First-principles data

[DD-r2SCAN] monoclinic hafnium(IV) oxide (space group P2_1/c), La_{Hf}–Sn_{Hf} pair, ground-state configuration in each charge state (remark: the supercell may bias an open shell's anisotropy; not checked against measurements): algebraically smallest eigenvalue of P_ij, the elastic dipole tensor, in the 0 charge state (positive if the crystal expands) = 12.3 eV, median of the three elastic dipole tensor eigenvalues for the defect with charge 0 (positive when the crystal tends to expand) = 21.0 eV, maximum eigenvalue of the elastic dipole tensor P_ij for q = 0 (positive = expansive) = 29.0 eV
[HSEsol] alpha-Al2O3 (space group R-3c), La on Al's site, in its lowest form at each charge (remark: the supercell may bias an open shell's anisotropy; not checked against measurements): P_min (q = +1, E_F at VBM), lowest principal value of the elastic dipole tensor P_ij (P > 0 for expansion) = 27.1 eV, P_2 (principal elastic dipole components ordered P_1 ≤ P_2 ≤ P_3, positive = expansive), q = +1, E_F = E_VBM = 28.5 eV, maximum principal elastic dipole, charge +1, E_F − E_VBM = 0 (positive for expansion) = 33.4 eV
[r2SCAN] 4H-carborundum (space group P6_3mc), Si_{C}–Ti_{Si} pair, ground-state configuration in each charge state (remark: not checked against measurements): P_min (q = -1, E_F at VBM), lowest principal value of the elastic dipole tensor P_ij (P > 0 for expansion) = 20.4 eV, P_2 (principal elastic dipole components ordered P_1 ≤ P_2 ≤ P_3, positive = expansive), q = -1, E_F = E_VBM = 31.5 eV, maximum principal elastic dipole, charge -1, E_F − E_VBM = 0 (positive for expansion) = 33.5 eV
[DD-r2SCAN] β-gallium sesquioxide (space group C2/m), Zn_{Ga}–Zr_{Ga} pair, ground-state configuration in each charge state (remark: not checked against measurements): algebraically smallest eigenvalue of P_ij, the elastic dipole tensor, in the 0 charge state (positive if the crystal expands) = 13.9 eV, median of the three elastic dipole tensor eigenvalues for the defect with charge 0 (positive when the crystal tends to expand) = 15.7 eV, maximum eigenvalue of the elastic dipole tensor P_ij for q = 0 (positive = expansive) = 15.8 eV
[DD-r2SCAN] zircon-type hafnium(IV) silicate, Si_{Hf}–V_{O} pair, ground-state configuration in each charge state (remark: the supercell may bias an open shell's anisotropy; not checked against measurements): P_min (q = -1, E_F at VBM), lowest principal value of the elastic dipole tensor P_ij (P > 0 for expansion) = -5.1 eV, P_2 (principal elastic dipole components ordered P_1 ≤ P_2 ≤ P_3, positive = expansive), q = -1, E_F = E_VBM = 0.9 eV, maximum principal elastic dipole, charge -1, E_F − E_VBM = 0 (positive for expansion) = 1.7 eV
[DD-r2SCAN] m-zirconium(IV) oxide, Mg_{Zr}–Sc_{Zr} pair, ground-state configuration in each charge state (remark: the pair may not be bound; not checked against measurements): P_min (q = -3, E_F at VBM), lowest principal value of the elastic dipole tensor P_ij (P > 0 for expansion) = -3.5 eV, P_2 (principal elastic dipole components ordered P_1 ≤ P_2 ≤ P_3, positive = expansive), q = -3, E_F = E_VBM = -0.9 eV, maximum principal elastic dipole, charge -3, E_F − E_VBM = 0 (positive for expansion) = 11.6 eV
[r2SCAN] alpha-quartz silicon(IV) oxide (space group P3_221), Sn_{Si}–Cu_{i} pair, ground-state configuration in each charge state (remark: the supercell may bias an open shell's anisotropy; not checked against measurements): P_min (q = +2, E_F at VBM), lowest principal value of the elastic dipole tensor P_ij (P > 0 for expansion) = -2.5 eV, P_2 (principal elastic dipole components ordered P_1 ≤ P_2 ≤ P_3, positive = expansive), q = +2, E_F = E_VBM = 1.3 eV, maximum principal elastic dipole, charge +2, E_F − E_VBM = 0 (positive for expansion) = 9.8 eV